Calculations on Mo2WNbS8 in No. 25 with DFT-LDA yield an electronic DOS in a window of about ±0.4 eV centered on the Fermi energy of 0.227 states/eV per atom.
With r2SCAN meta-GGA, we obtain for NiCo2RuSi8 in No. 10 (biaxial ε∥ = -1.2%, (100) plane) an electronic DOS in a window of about ±0.4 eV centered on the Fermi energy of 0.324 states/eV per atom.
With DFT-LDA, we obtain for Ti3WSe5TeS2 in No. 156 (under +3% shear between [1-100] and [0001]) an electronic DOS in a window of about ±0.4 eV centered on the Fermi energy of 0.449 states/eV per atom.
Calculations on PtNi4Si10 in Immm with DFT (PBEsol) yield an electronic DOS in a window of about ±0.4 eV centered on the Fermi energy of 0.286 states/eV per atom.
Calculations on Ni2Pt2Co2FeMn in No. 123 with r2SCAN meta-GGA yield an electronic DOS in a window of about ±0.4 eV centered on the Fermi energy of 0.716 states/eV per atom, a spin polarisation near the Fermi level of -50.41 % and a highest spin moment of any atom of 3.666 μ_B.
Calculations on WNbTa2O8 in No. 10 with DFT (PBEsol) yield an electronic DOS in a window of about ±0.4 eV centered on the Fermi energy of 0.442 states/eV per atom.
Calculations on Ta2NbTiN4 in P3m1 (+0.5% biaxial strain in the (0001) plane) with DFT (PBEsol) yield an electronic DOS in a window of about ±0.4 eV centered on the Fermi energy of 0.311 states/eV per atom, a strain energy Es of 1.215 meV per atom and a ⟨σ∥⟩ (tension positive) of 3.661 GPa.
Calculations on Ga9Pt2Y3 in No. 71 with DFT (PBE) yield an electronic DOS in a window of about ±0.4 eV centered on the Fermi energy of 0.334 states/eV per atom.
Calculations on Rh6ScC2S2 in No. 6 (biaxial ε∥ = +1%, (100) plane) with PW91 yield an electronic DOS in a window of about ±0.4 eV centered on the Fermi energy of 0.590 states/eV per atom.
With DFT-LDA, we obtain for TiTaNbN3 in C2 an electronic DOS in a window of about ±0.4 eV centered on the Fermi energy of 0.410 states/eV per atom.
With DFT (PBEsol), we obtain for Al4CoLa in No. 51 (under uniaxial strain of -2.4% in the [001] direction, other dimensions fixed) an electronic DOS in a window of about ±0.4 eV centered on the Fermi energy of 0.296 states/eV per atom, a strain energy Es of 5.648 meV per atom and a σ_uniaxial (tensile > 0) of -4.365 GPa.
With RPBE, we obtain for V2Cu3Sb4 in No. 194 (under uniaxial strain of -2.25% in the [1-100] direction, other dimensions fixed) an electronic DOS in a window of about ±0.4 eV centered on the Fermi energy of 0.487 states/eV per atom, a strain energy Es of 5.230 meV per atom and a σ_uniaxial (tensile > 0) of -3.882 GPa.
Calculations on Sn2ReMoS8 in No. 25 (-0.5% axial strain in the [001] direction) with LAK yield an electronic DOS in a window of about ±0.4 eV centered on the Fermi energy of 0.242 states/eV per atom.
With LAK, we obtain for Co12Mo2NbTa in No. 187 (remark: doubtful) an electronic DOS in a window of about ±0.4 eV centered on the Fermi energy of 0.740 states/eV per atom, a spin polarisation near the Fermi level of -20.58 % and a highest spin moment of any atom of 1.057 μ_B.
With r2SCAN meta-GGA, we obtain for Al5Nb in No. 182 (remark: doubtful) an electronic DOS in a window of about ±0.4 eV centered on the Fermi energy of 0.471 states/eV per atom.
With DFT (PBEsol), we obtain for Nb5Ta3N8 in No. 156 (biaxial ε∥ = -1.5%, (0001) plane) an electronic DOS in a window of about ±0.4 eV centered on the Fermi energy of 0.096 states/eV per atom, a strain energy Es of 12.53 meV per atom and a ⟨σ∥⟩ (tension positive) of -12.60 GPa.
With DFT (PBEsol), we obtain for NbHf3Se8 in No. 221 (at 4.5 gigapascals) (remark: doubtful: the average over energy may be far from the value at the Fermi level itself, and can even change the other way) an electronic DOS in a window of about ±0.4 eV centered on the Fermi energy of 0.615 states/eV per atom.
Calculations on NiPt7Ge4Si4 in No. 6 (biaxial ε∥ = +1.5%, (001) plane) with AM05 yield an electronic DOS in a window of about ±0.4 eV centered on the Fermi energy of 0.284 states/eV per atom.
With r2SCAN meta-GGA, we obtain for TiZr5N6 in No. 47 (biaxial ε∥ = -2%, (001) plane) an electronic DOS in a window of about ±0.4 eV centered on the Fermi energy of 0.335 states/eV per atom, a strain energy Es of 16.44 meV per atom and a ⟨σ∥⟩ (tension positive) of -11.58 GPa.
With r2SCAN+rVV10, we obtain for NbVN2 in No. 156 (at 10 gigapascals) an electronic DOS in a window of about ±0.4 eV centered on the Fermi energy of 0.545 states/eV per atom.
As measured, FeTe (P4/nmm) has an ordered moment of 2 μB (for Fe, approximate, slightly off-stoichiometric). Calculations on iron monotelluride (FeTe) in No. 67 with r2SCAN+rVV10 yield an electronic DOS in a window of about ±0.4 eV centered on the Fermi energy of 0.492 states/eV per atom and a highest spin moment of any atom of 2.725 μ_B.
Calculations on Mo2WTaS8 in No. 25 (+2.4% axial strain in the [100] direction) with PBE+D3(BJ) yield an electronic DOS in a window of about ±0.4 eV centered on the Fermi energy of 0.216 states/eV per atom, a strain energy Es of 6.258 meV per atom and a σ_uniaxial (tensile > 0) of 4.712 GPa.
Calculations on W3Hf3C5 in No. 8 (biaxial ε∥ = +1%, (001) plane) with DFT (PBEsol) yield an electronic DOS in a window of about ±0.4 eV centered on the Fermi energy of 0.359 states/eV per atom, a strain energy Es of 3.541 meV per atom and a ⟨σ∥⟩ (tension positive) of 4.779 GPa.
Calculations on ReMo3S8 in No. 187 (ε_biax = +2% in the (0001) plane, all other strains zero) with PBE+D3(BJ) (remark: doubtful) yield an electronic DOS in a window of about ±0.4 eV centered on the Fermi energy of 0.269 states/eV per atom, a spin polarisation near the Fermi level of 18.92 % and a highest spin moment of any atom of 0.425 μ_B.